First-principles data

Compound	Space group	System	measured	Functional	Remark	Result
InAl5P3N3	P3m1	-	-	DFT-r2SCAN	-	lowest Γ-point phonon frequency excluding acoustic modes (imaginary reported as negative) 54.05 cm⁻¹
hexagonal GaAgMn	P6_3/mmc, hexagonal	cell parameters taken from MnCuGa	-	PET-OMat-S (machine-learned potential)	-	lowest Γ-point phonon frequency excluding acoustic modes (imaginary reported as negative) -82.80 cm⁻¹
orthorhombic BiNa2Cs	Pmmn, orthorhombic	uniaxial strain ε = -1% along [010]	-	DFT-HSE06	-	lowest Γ-point phonon frequency excluding acoustic modes (imaginary reported as negative) 37.04 cm⁻¹
hexagonal AlLaSi	P-6m2, hexagonal	-	-	DFT-PBEsol	-	lowest Γ-point phonon frequency excluding acoustic modes (imaginary reported as negative) 104.5 cm⁻¹
tetragonal ordered Cd0.25Zn0.75S	P-4m2, tetragonal	-	-	PET-MAD-S 1.6 (machine-learned potential)	-	lowest Γ-point phonon frequency excluding acoustic modes (imaginary reported as negative) 52.64 cm⁻¹
rhombohedral Al3GaSbAs3	R3m, rhombohedral	uniaxial strain ε = -2.4% along [1-100]	-	GFN1-xTB (tight binding)	-	lowest Γ-point phonon frequency excluding acoustic modes (imaginary reported as negative) 15.27 cm⁻¹
rhombohedral Zn3Hg2Se4Te	R3m, rhombohedral	(0001) biaxial strain, ε = +1%	-	DFT-PBEsol	-	lowest Γ-point phonon frequency excluding acoustic modes (imaginary reported as negative) 19.48 cm⁻¹
tetragonal AgLi2NaI4	I-42m, tetragonal	-	-	MACE-MPA-0 (machine-learned potential)	-	lowest Γ-point phonon frequency excluding acoustic modes (imaginary reported as negative) 33.71 cm⁻¹
Ag4Cd2InGa	Cmmm	-	-	DFT-r2SCAN	-	lowest Γ-point phonon frequency excluding acoustic modes (imaginary reported as negative) 20.90 cm⁻¹
cubic Y3MgN	Pm-3m, cubic	(001) biaxial strain, ε = +3%	-	DFT-r2SCAN	-	lowest Γ-point phonon frequency excluding acoustic modes (imaginary reported as negative) 114.6 cm⁻¹
hexagonal VYN2	P6_3/mmc, hexagonal	-	-	DFT-HSE06	-	lowest Γ-point phonon frequency excluding acoustic modes (imaginary reported as negative) 104.9 cm⁻¹
CaBi2HfO6	R3	-2.4% biaxial strain in the (0001) plane	-	DFT-r2SCAN	-	lowest Γ-point phonon frequency excluding acoustic modes (imaginary reported as negative) 71.92 cm⁻¹
LuAlB2O6	R-3	-	-	DFT-r2SCAN	-	lowest Γ-point phonon frequency excluding acoustic modes (imaginary reported as negative) 141.4 cm⁻¹; orientationally averaged electronic relative permittivity ε_r,∞ 3.190; direction-averaged n(0) 1.786; refractive index difference n_e − n_o -0.074
monoclinic HfSc2O5	C2/c, monoclinic	-	-	SevenNet-0 (machine-learned potential)	-	lowest Γ-point phonon frequency excluding acoustic modes (imaginary reported as negative) 101.1 cm⁻¹
orthorhombic Ni5Ti	Cmmm, orthorhombic	-3% [001] uniaxial strain, lateral dimensions fixed	-	DFT-PBEsol	-	lowest Γ-point phonon frequency excluding acoustic modes (imaginary reported as negative) 184.0 cm⁻¹
orthorhombic SnHgAg2S2Se2	Fmm2, orthorhombic	(001) biaxial strain, ε = +2.4%	-	PET-OMAD-S (machine-learned potential)	-	lowest Γ-point phonon frequency excluding acoustic modes (imaginary reported as negative) 24.39 cm⁻¹
V2Ir3In	P4/mmm	-	-	DFT-r2SCAN	-	lowest Γ-point phonon frequency excluding acoustic modes (imaginary reported as negative) 60.98 cm⁻¹
cubic InZnAgPd	F-43m, cubic	-	-	DFT-PBEsol	-	lowest Γ-point phonon frequency excluding acoustic modes (imaginary reported as negative) 102.6 cm⁻¹
trigonal ZnGa2Ni3	P-3m1, trigonal	-	-	DFT-HSE06	-	lowest Γ-point phonon frequency excluding acoustic modes (imaginary reported as negative) 107.6 cm⁻¹
SrIrZn2	R3m	-4.5% biaxial strain in the (0001) plane, other dimensions held	-	HSE12s	-	lowest Γ-point phonon frequency excluding acoustic modes (imaginary reported as negative) 56.52 cm⁻¹
zinc-blende cadmium(II) sulfide	-	(110) biaxial strain, ε = -1%	unstrained CdS (P63mc): thermal conductivity 0.2 W/(cm K) (300 K)	DFT-r2SCAN	-	lowest Γ-point phonon frequency excluding acoustic modes (imaginary reported as negative) 232.1 cm⁻¹; average lattice thermal conductivity at 300 K 14.83 W m-1 K-1; average κ_L at 300 K (isotopically pure) 15.66 W m-1 K-1
trigonal ordered WS0.75Se1.25	P3m1, trigonal	(0001) biaxial strain, ε = -1.2%	-	GFN1-xTB (tight binding)	doubtful: it relaxed to a cell whose proportions differ from the given one's by over 8%	lowest Γ-point phonon frequency excluding acoustic modes (imaginary reported as negative) 16.52 cm⁻¹
Cd4SnS5	I4/mmm	at 1 GPa	-	DFT-r2SCAN	-	lowest Γ-point phonon frequency excluding acoustic modes (imaginary reported as negative) 42.23 cm⁻¹
rhombohedral LaCaTeSe	R3m, rhombohedral	-	-	DFT-PBEsol	-	lowest Γ-point phonon frequency excluding acoustic modes (imaginary reported as negative) 114.9 cm⁻¹; phonon-limited basal-plane resistivity at 300 K 37.05 micro-ohm cm; ρ_c (phonon-limited, 300 K) 44.69 micro-ohm cm; electron-phonon coupling strength λ 0.351; 300 K electron mean free path 5.811 nm